Calculated properties

Task: estimate the vdW-DF2 result for LiCsSO4 [F-43m] (remark: without LO-TO splitting).
Answer: highest zone-center phonon 994 cm⁻¹

Task: estimate the r2SCAN result for Zr6AuP2 [P-62m].
Answer: formation energy -0.87 eV per atom

Q: What does r2SCAN+D3(BJ) give for AsNS2F6 [C2/m]?
A: The volume is 15.5 Å³ per atom.

Task: estimate the MACE-MPA-0 (machine-learned potential) result for Pd7Fe2 [Fmmm].
Answer: formation energy -0.10 eV per atom

Q: What does PBEsol give for BeLi2Br4 [I-42m]?
A: The lowest optical phonon at the zone centre (negative if imaginary) is 41.83 cm⁻¹, the mean electronic relative permittivity is 2.952, the long-wavelength refractive index (mean over directions) is 1.718 and the birefringence (extraordinary less ordinary index) is 0.010.

Q: What does HSE06 give for AlB2-type CaSi2 (at 10 GPa)?
A: The density of states within about 0.2 eV of the Fermi level is 0.412 states/eV per atom and the mean Fermi velocity is 6.054 10⁵ m/s.

Task: estimate the LAK result for Zn2Ge2Bi3As [C2] (remark: doubtful: it includes the strain energy of another functional's geometry).
Answer: formation energy 0.06 eV per atom

Q: What does HSE06 give for InGaBP3 [Imm2]?
A: The computed smallest direct gap is 1.217 eV.

Task: estimate the DD-RSH-CAM result for In2CdSiP4 [I-42m].
Answer: computed band gap 2.04 eV

Q: What does PET-MAD-S 1.6 (machine-learned potential) give for HfTa2Nb3C6 [P4mm]?
A: The shear modulus (Hill average) is 154.3 GPa, the Young's modulus (Hill average) is 383.6 GPa, the elastic constant C11 is 452.6 GPa, the elastic constant C12 is 220.6 GPa, the elastic constant C13 is 78.56 GPa and the elastic constant C33 is 581.8 GPa.

Q: What does GFN1-xTB (tight binding) give for SnGeSi [P-3m1] (under biaxial strain of +3% in the (0001) plane)?
A: The volume is 27.1 Å³ per atom.

Task: estimate the SevenNet-l3i5 (machine-learned potential) result for TlSbF4 [C2] (remark: doubtful: it relaxed to a cell whose proportions differ from the given one's by over 8%; without LO-TO splitting).
Answer: highest zone-center phonon 490 cm⁻¹